Computed values

Within r²SCAN, a-Ti0.6Ca0.4O1.6 in contact with 4H-SiC (remark: a learned potential made the glass) is found to have an insulator density of 3.216 g/cm³ and an insulator's optical permittivity of 3.808.

amorphous Sc0.8Ti0.2O1.6 on InP was studied in r²SCAN (remark: a learned potential made the glass; this method failed its lab check), where its insulator density equals 3.594 g/cm³ and its insulator's optical permittivity equals 4.290.

amorphous SiTiO4 on Si was studied in r²SCAN (remark: a learned potential made the glass; this method failed its lab check), where its insulator density equals 2.429 g/cm³ and its insulator's optical permittivity equals 2.849.

Within r²SCAN, a-Zn0.9Zr0.1O1.1 in contact with GaN (remark: a learned potential made the glass) is found to have an insulator density of 5.505 g/cm³ and an insulator's optical permittivity of 4.251.

amorphous Dy0.7Ga0.3O1.5 on GaN was studied in r²SCAN (remark: a learned potential made the glass), where its insulator density equals 7.317 g/cm³ and its insulator's optical permittivity equals 3.644.

Within r²SCAN, a-Zn0.9Hf0.1O0.67N0.29 in contact with GaN (remark: a learned potential made the glass) is found to have an insulator density of 5.742 g/cm³ and an insulator's optical permittivity of 4.845.

Within r²SCAN, a-Si0.8Ca0.2O1.8 in contact with 4H-SiC (remark: a learned potential made the glass) is found to have an insulator density of 2.312 g/cm³ and an insulator's optical permittivity of 2.234.

a-Be0.6Si0.4O1.4 in contact with GaN was studied in r²SCAN (remark: a learned potential made the glass), where its insulator density equals 2.275 g/cm³ and its insulator's optical permittivity equals 2.336.